DFT results

r²SCAN predicts that an O atom (bonded to 3 In and 1 Zn; 3.13 Å from the defect) at an O vacancy holding two H (charge +2; as one H on metal and a hydroxyl; the missing O was bonded to 3 In; nearest metals In at 1.9 Å, In at 2.2 Å, In at 2.7 Å, In at 3.1 Å and In at 3.3 Å) in a-InZnO (In:Zn = 5:1) (remark: not checked against measurements; a learned potential made the glass; without the cell's charged background, about 0.2 eV higher per unit of positive charge; with the core hole its sign may differ) has an initial-state contribution to the O 1s binding energy shift from the average over O atoms in the defect-free film of 0.51 eV and an initial-state O 1s core-level binding energy shift relative to the same atom in the defect-free structure of 0.49 eV.

r²SCAN gives an O atom (bonded to 2 Ga and 1 Zn; 3.10 Å from the defect) at interstitial H (charge -1; as a hydroxyl; nearest metals Zn at 2.6 Å, Zn at 2.7 Å, Ga at 2.7 Å, In at 2.8 Å and Ga at 2.9 Å) in amorphous indium gallium zinc oxide with an atomic ratio of In:Ga:Zn = 1:3:2 (remark: not checked against measurements; a learned potential made the glass; metals trap two of the electrons, and in HSE06 such forms are almost never as stable as charge +1; without the cell's charged background, about 0.2 eV higher per unit of positive charge; with the core hole its sign may differ) an initial-state contribution to the O 1s binding energy shift from the average over O atoms in the defect-free film of 0.02 eV and an initial-state O 1s core-level binding energy shift relative to the same atom in the defect-free structure of -0.06 eV.

r²SCAN gives an O atom (bonded to 2 Ga and 1 Zn; 2.64 Å from the defect) at an O vacancy holding one H (charge +1; as H on metal; the missing O was bonded to 2 Ga and 1 Zn; nearest metals Ga at 1.7 Å, Ga at 2.2 Å, Zn at 2.7 Å, Ga at 2.9 Å and Ga at 3.5 Å) in amorphous indium gallium zinc oxide with an atomic ratio of In:Ga:Zn = 1:4:1 (remark: not checked against measurements; a learned potential made the glass; without the cell's charged background, about 0.2 eV higher per unit of positive charge; with the core hole its sign may differ) an initial-state contribution to the O 1s binding energy shift from the average over O atoms in the defect-free film of 0.13 eV and an initial-state O 1s core-level binding energy shift relative to the same atom in the defect-free structure of 0.53 eV.

r²SCAN predicts that an O atom (bonded to 3 Ga; 2.69 Å from the defect) at an O vacancy holding one H (charge -1; as H on metal; the missing O was bonded to 3 Ga; nearest metals Ga at 1.6 Å, In at 2.2 Å, Ga at 2.3 Å, Ga at 2.9 Å and Ga at 3.4 Å) in a-InGaO (In:Ga = 1:2) (remark: not checked against measurements; a learned potential made the glass; metals trap two of the electrons, and in HSE06 such forms are almost never as stable as charge +1; without the cell's charged background, about 0.2 eV higher per unit of positive charge; with the core hole its sign may differ) has an initial-state contribution to the O 1s binding energy shift from the average over O atoms in the defect-free film of 0.37 eV and an initial-state O 1s core-level binding energy shift relative to the same atom in the defect-free structure of -0.02 eV.

r²SCAN gives an O atom (bonded to 1 Ga and 2 Zn; 2.82 Å from the defect) at an O vacancy holding two H (charge 0; as two H on metals; the missing O was bonded to 2 Ga and 1 Zn; nearest metals Ga at 1.7 Å, Ga at 2.9 Å, Ga at 3.1 Å, Zn at 3.6 Å and Ga at 3.7 Å) in a-GaZnO (Ga:Zn = 1:1) (remark: not checked against measurements; a learned potential made the glass; includes a lasting rearrangement of the glass; with the core hole its sign may differ) an initial-state contribution to the O 1s binding energy shift from the average over O atoms in the defect-free film of -0.30 eV and an initial-state O 1s core-level binding energy shift relative to the same atom in the defect-free structure of 0.00 eV.

r²SCAN predicts that an O atom (bonded to 2 In and 1 Ga; 3.63 Å from the defect) at interstitial H (charge +1; as a hydroxyl; nearest metals Ga at 2.4 Å, In at 2.6 Å, In at 2.7 Å, In at 2.9 Å and In at 3.1 Å) in a-InGaO (In:Ga = 3:1) (remark: not checked against measurements; a learned potential made the glass; without the cell's charged background, about 0.2 eV higher per unit of positive charge; with the core hole its sign may differ) has an initial-state contribution to the O 1s binding energy shift from the average over O atoms in the defect-free film of 0.48 eV and an initial-state O 1s core-level binding energy shift relative to the same atom in the defect-free structure of 0.06 eV.

r²SCAN gives an O atom (bonded to 1 Ga and 2 Zn; 1.98 Å from the defect) at interstitial H (charge +1; as a hydroxyl; nearest metals In at 2.6 Å, In at 2.7 Å, In at 2.7 Å, Ga at 2.8 Å and In at 3.0 Å) in amorphous indium gallium zinc oxide with an atomic ratio of In:Ga:Zn = 3:2:1 (remark: not checked against measurements; a learned potential made the glass; without the cell's charged background, about 0.2 eV higher per unit of positive charge; with the core hole its sign may differ) an initial-state contribution to the O 1s binding energy shift from the average over O atoms in the defect-free film of -0.10 eV and an initial-state O 1s core-level binding energy shift relative to the same atom in the defect-free structure of 0.08 eV.

r²SCAN gives an O atom (bonded to 3 In and 1 Zn; to 3 In without the defect; 3.28 Å from the defect) at interstitial H (charge -1; as a hydroxyl; nearest metals Ga at 2.5 Å, In at 2.7 Å, Ga at 2.7 Å, In at 2.9 Å and Ga at 3.1 Å) in amorphous In-Ga-Zn oxide (In:Ga:Zn = 3:1:1) (remark: not checked against measurements; a learned potential made the glass; it may ionize in a larger cell; metals trap two of the electrons, and in HSE06 such forms are almost never as stable as charge +1; includes a lasting rearrangement of the glass; without the cell's charged background, about 0.2 eV higher per unit of positive charge; with the core hole its sign may differ) an initial-state contribution to the O 1s binding energy shift from the average over O atoms in the defect-free film of -0.55 eV and an initial-state O 1s core-level binding energy shift relative to the same atom in the defect-free structure of 0.10 eV.

r²SCAN gives an O atom (bonded to 3 Ga; 2.49 Å from the defect) at an O vacancy holding one H (charge +1; as H on metal; the missing O was bonded to 3 Ga; nearest metals Ga at 1.8 Å, Ga at 2.1 Å, Ga at 2.4 Å, Ga at 3.2 Å and Ga at 3.5 Å) in amorphous Ga2O3 (remark: not checked against measurements; a learned potential made the glass; without the cell's charged background, about 0.2 eV higher per unit of positive charge; with the core hole its sign may differ) an initial-state contribution to the O 1s binding energy shift from the average over O atoms in the defect-free film of 0.54 eV and an initial-state O 1s core-level binding energy shift relative to the same atom in the defect-free structure of 0.14 eV.

r²SCAN predicts that an O atom (bonded to 2 In and 1 Ga; 3.06 Å from the defect) at an O vacancy with one H 3.5 Å away (charge -1; as H on metal; the missing O was bonded to 3 In and 1 Ga; the metals nearest to the vacant site are In at 1.6 Å, In at 1.8 Å, In at 2.2 Å, Zn at 3.5 Å and Ga at 3.6 Å) in amorphous InGaZnO4 (remark: not checked against measurements; a learned potential made the glass; metals trap two of the electrons, and in HSE06 such forms are almost never as stable as charge +1; without the cell's charged background, about 0.2 eV higher per unit of positive charge; with the core hole its sign may differ) has an initial-state contribution to the O 1s binding energy shift from the average over O atoms in the defect-free film of -0.27 eV and an initial-state O 1s core-level binding energy shift relative to the same atom in the defect-free structure of -0.11 eV.

r²SCAN gives an O atom (bonded to 2 In and 2 Zn; 3.48 Å from the defect) at interstitial H (charge -1; as a hydroxyl; nearest metals Zn at 2.4 Å, Zn at 2.5 Å, Ga at 2.5 Å, In at 2.8 Å and Ga at 3.0 Å) in amorphous In-Ga-Zn oxide (In:Ga:Zn = 2:1:3) (remark: not checked against measurements; a learned potential made the glass; metals trap two of the electrons, and in HSE06 such forms are almost never as stable as charge +1; includes a lasting rearrangement of the glass; without the cell's charged background, about 0.2 eV higher per unit of positive charge; with the core hole its sign may differ) an initial-state contribution to the O 1s binding energy shift from the average over O atoms in the defect-free film of -0.06 eV and an initial-state O 1s core-level binding energy shift relative to the same atom in the defect-free structure of -0.12 eV.

r²SCAN gives an O atom (bonded to 2 In and 2 Zn; 3.21 Å from the defect) at an O vacancy (charge 0; the missing O was bonded to 3 In and 1 Zn; nearest metals Zn at 1.6 Å, In at 2.1 Å, In at 2.3 Å, In at 2.8 Å and In at 2.9 Å) in amorphous In-Ga-Zn oxide (In:Ga:Zn = 5:1:6) (remark: not checked against measurements; a learned potential made the glass; with the core hole its sign may differ) an initial-state contribution to the O 1s binding energy shift from the average over O atoms in the defect-free film of -0.12 eV and an initial-state O 1s core-level binding energy shift relative to the same atom in the defect-free structure of -0.25 eV.